r2SCAN predicts that Fe on Ga's site with added H near the interface of SiO2 on the polar faces of GaN (3.2 Å into the GaN from interface 1, the Ga face, (0001), of GaN against SiO2) (remark: one site in one model; shallow levels aren't counted; its depth differs with its charge) has a thermodynamically stable charge state for E_F at the GaN valence band maximum of 1 e and a q(E_F = E_CBM), GaN of 0.00 e.
HISS predicts that vacant N site near the boundary between Al2SiO5 and GaN(0001) (1.5 Å into the GaN from interface 1, the Ga face, (0001), of GaN against Al2SiO5) (remark: one site in one model; shallow levels aren't counted; the defect moves or rebonds away from this site; includes a wider rearrangement of the stack) has a thermodynamically stable charge state for E_F at the GaN valence band maximum of 3 e and a q(E_F = E_CBM), GaN of -1 e.
r2SCAN gives V_Ga near the HfO2/GaN(0001) interface (0.9 Å into the GaN from interface 1, the Ga face, (0001), of GaN against HfO2, at a site bonded to 3 N + 1 O) (remark: one site in one model; shallow levels aren't counted; the defect moves or rebonds away from this site; includes a wider rearrangement of the stack) a thermodynamically stable charge state for E_F at the GaN valence band maximum of 4 e and a q(E_F = E_CBM), GaN of -3 e.